rev-vdW-DF2 predicts that the reaction cyclo[CCHCHCHCH]* → CHCHCHCHC* on Si-terminated tetragonal MoSi2(112) (remark: the barrier may be too low, as DFT didn't follow the whole path) has a C–C separation in the transition state of the bond undergoing scission of 2.12 angstrom, an absolute value of the transition-state imaginary frequency, frozen slab of 232 cm-1, a q_Bader(ads) at the TS of -2.24 e and a change in forward activation energy on including zero-point energy of -0.08 eV.
rev-vdW-DF2 gives the reaction CH2C(CH)N* → CH2CN* + CH* on Si-terminated TaSi2(10-12) a C–C separation in the transition state of the bond undergoing scission of 2.00 angstrom, an absolute value of the transition-state imaginary frequency, frozen slab of 257 cm-1, a q_Bader(ads) at the TS of -3.39 e and a change in forward activation energy on including zero-point energy of -0.10 eV.
rev-vdW-DF2 predicts that splitting of CH2CH* into CH2* + CH* on the mixed nickel/silicon-terminated NiSi(111) surface (remark: the barrier may be too low, as DFT didn't follow the whole path) has a C–C separation in the transition state of the bond undergoing scission of 2.13 angstrom, an absolute value of the transition-state imaginary frequency, frozen slab of 291 cm-1, a q_Bader(ads) at the TS of -1.69 e and a change in forward activation energy on including zero-point energy of -0.08 eV.
rev-vdW-DF2 gives the reaction OC(O)C(O)CC(O)O* → CC(O)C(O)O* + CO2* on Cu(111) a C–C separation in the transition state of the bond undergoing scission of 2.07 angstrom, an absolute value of the transition-state imaginary frequency, frozen slab of 312 cm-1, a q_Bader(ads) at the TS of -1.79 e and a change in forward activation energy on including zero-point energy of -0.05 eV.
rev-vdW-DF2 predicts that splitting of CCH2CH2CCCHCHC* into co-products CCH2CH2C* and CCHCHC* on the (0001) face of ruthenium has a C–C separation in the transition state of the bond undergoing scission of 2.22 angstrom, an absolute value of the transition-state imaginary frequency, frozen slab of 132 cm-1, a q_Bader(ads) at the TS of -1.62 e and a change in forward activation energy on including zero-point energy of -0.07 eV.
rev-vdW-DF2 gives splitting of CH3C(CH)CH2* into CH3CCH2* + CH* on the mixed nitrogen/titanium-terminated TiN(100) surface a C–C separation in the transition state of the bond undergoing scission of 2.12 angstrom, an absolute value of the transition-state imaginary frequency, frozen slab of 234 cm-1, a q_Bader(ads) at the TS of -0.37 e and a change in forward activation energy on including zero-point energy of -0.02 eV.
rev-vdW-DF2 predicts that splitting of chemisorbed CH3C into adsorbed CH3 and adsorbed C on C54-TiSi2(111) terminated by Si has a C–C separation in the transition state of the bond undergoing scission of 2.06 angstrom, an absolute value of the transition-state imaginary frequency, frozen slab of 477 cm-1, a q_Bader(ads) at the TS of -2.15 e and a change in forward activation energy on including zero-point energy of -0.07 eV.
rev-vdW-DF2 predicts that the reaction CCHCHCHC* → CHCHC* + CHC* on Si-terminated NiSi2(111) (remark: the surface itself rearranges) has a C–C separation in the transition state of the bond undergoing scission of 1.96 angstrom, an absolute value of the transition-state imaginary frequency, frozen slab of 463 cm-1, a q_Bader(ads) at the TS of -3.27 e and a change in forward activation energy on including zero-point energy of -0.11 eV.
rev-vdW-DF2 predicts that CHCHCCHCH(ads) → CHCHC(ads) + C2H2(ads) on δ-Ni2Si(100) with Ni termination, axes b < a < c has a C–C separation in the transition state of the bond undergoing scission of 2.02 angstrom, an absolute value of the transition-state imaginary frequency, frozen slab of 156 cm-1, a q_Bader(ads) at the TS of -2.34 e and a change in forward activation energy on including zero-point energy of -0.08 eV.
rev-vdW-DF2 predicts that the reaction C2H6* → 2 CH3* on Al-terminated γ-TiAl(110) has a C–C separation in the transition state of the bond undergoing scission of 2.25 angstrom, an absolute value of the transition-state imaginary frequency, frozen slab of 604 cm-1, a q_Bader(ads) at the TS of -0.50 e and a change in forward activation energy on including zero-point energy of -0.14 eV.
rev-vdW-DF2 predicts that splitting of CC(O)CHCO* into co-products CHC(C)O* and CO* on the (111) face of molybdenum has a C–C separation in the transition state of the bond undergoing scission of 1.81 angstrom, an absolute value of the transition-state imaginary frequency, frozen slab of 292 cm-1, a q_Bader(ads) at the TS of -2.82 e and a change in forward activation energy on including zero-point energy of -0.07 eV.
rev-vdW-DF2 gives the reaction CH3C(CH)NCCHN* → CH3C(CH)NC* + HCN* on Co/Si-terminated CoSi(100) a C–C separation in the transition state of the bond undergoing scission of 1.96 angstrom, an absolute value of the transition-state imaginary frequency, frozen slab of 388 cm-1, a q_Bader(ads) at the TS of -2.24 e and a change in forward activation energy on including zero-point energy of -0.09 eV.
rev-vdW-DF2 gives the dissociation step *CCHCHCHC → *CHCHCHC + *C on the (111) facet of Ir a C–C separation in the transition state of the bond undergoing scission of 2.58 angstrom, an absolute value of the transition-state imaginary frequency, frozen slab of 30 cm-1, a q_Bader(ads) at the TS of -0.82 e and a change in forward activation energy on including zero-point energy of -0.06 eV.
rev-vdW-DF2 gives splitting of CHCHCO* into co-products C2H2* and CO* on the (211) face of rhodium a C–C separation in the transition state of the bond undergoing scission of 1.77 angstrom, an absolute value of the transition-state imaginary frequency, frozen slab of 383 cm-1, a q_Bader(ads) at the TS of -0.55 e and a change in forward activation energy on including zero-point energy of -0.07 eV.
rev-vdW-DF2 predicts that cyclo[CCHCH(O)CHCH]_ad → CHCH(O)CHCHC_ad on the (110) surface of W has a C–C separation in the transition state of the bond undergoing scission of 2.18 angstrom, an absolute value of the transition-state imaginary frequency, frozen slab of 191 cm-1, a q_Bader(ads) at the TS of -2.09 e and a change in forward activation energy on including zero-point energy of -0.04 eV.
rev-vdW-DF2 predicts that the reaction C2H5* → CH3* + CH2* on Sc/Si-terminated ScSi(010) (axes c < a < b) has a C–C separation in the transition state of the bond undergoing scission of 2.22 angstrom, an absolute value of the transition-state imaginary frequency, frozen slab of 458 cm-1, a q_Bader(ads) at the TS of -1.11 e and a change in forward activation energy on including zero-point energy of -0.15 eV.
rev-vdW-DF2 predicts that the reaction CCHCHCHC* → CHCHCHC* + C* on Ru/Si-terminated CsCl-type RuSi(110) has a C–C separation in the transition state of the bond undergoing scission of 2.41 angstrom, an absolute value of the transition-state imaginary frequency, frozen slab of 109 cm-1, a q_Bader(ads) at the TS of -2.26 e and a change in forward activation energy on including zero-point energy of -0.05 eV.
rev-vdW-DF2 gives splitting of CCHCHCCHC* into co-products CCHCHC* and CHC* on the (111) face of nickel (remark: the barrier may be too low, as DFT didn't follow the whole path) a C–C separation in the transition state of the bond undergoing scission of 2.10 angstrom, an absolute value of the transition-state imaginary frequency, frozen slab of 88 cm-1, a q_Bader(ads) at the TS of -1.31 e and a change in forward activation energy on including zero-point energy of -0.10 eV.
rev-vdW-DF2 predicts that the surface reaction CH3C_ads → CH3_ads + C_ads at the Si-terminated (111) surface of CoSi2 (remark: the surface itself rearranges) has a C–C separation in the transition state of the bond undergoing scission of 2.01 angstrom, an absolute value of the transition-state imaginary frequency, frozen slab of 414 cm-1, a q_Bader(ads) at the TS of -1.45 e and a change in forward activation energy on including zero-point energy of -0.06 eV.
rev-vdW-DF2 gives the CCC_ad → C2_ad + C_ad step on the Si-terminated PtSi(011) slab (bulk cell with b < a < c) (remark: the barrier may be too low, as DFT didn't follow the whole path) a C–C separation in the transition state of the bond undergoing scission of 2.78 angstrom, an absolute value of the transition-state imaginary frequency, frozen slab of 85 cm-1, a q_Bader(ads) at the TS of -2.73 e and a change in forward activation energy on including zero-point energy of -0.07 eV.
rev-vdW-DF2 predicts that splitting of CH3CCHC(CH3)O* into CH3C(CH)O* + CH3C* on the mixed aluminum/cobalt-terminated CoAl(110) surface has a C–C separation in the transition state of the bond undergoing scission of 1.86 angstrom, an absolute value of the transition-state imaginary frequency, frozen slab of 341 cm-1, a q_Bader(ads) at the TS of -1.50 e and a change in forward activation energy on including zero-point energy of -0.03 eV.
rev-vdW-DF2 predicts that the reaction CH2CCH* → CH2* + CHC* on Si-terminated MnP-type RhSi(011) (axes b < a < c) has a C–C separation in the transition state of the bond undergoing scission of 2.01 angstrom, an absolute value of the transition-state imaginary frequency, frozen slab of 381 cm-1, a q_Bader(ads) at the TS of -1.48 e and a change in forward activation energy on including zero-point energy of -0.10 eV.
rev-vdW-DF2 gives splitting of CH2CCH* into co-products CH2C* and CH* on the (0001) face of cobalt a C–C separation in the transition state of the bond undergoing scission of 1.85 angstrom, an absolute value of the transition-state imaginary frequency, frozen slab of 460 cm-1, a q_Bader(ads) at the TS of -0.85 e and a change in forward activation energy on including zero-point energy of -0.05 eV.
rev-vdW-DF2 gives the reaction CCCC* → CCC* + C* on Al/Rh-terminated RhAl(110) a C–C separation in the transition state of the bond undergoing scission of 2.10 angstrom, an absolute value of the transition-state imaginary frequency, frozen slab of 361 cm-1, a q_Bader(ads) at the TS of -2.45 e and a change in forward activation energy on including zero-point energy of -0.06 eV.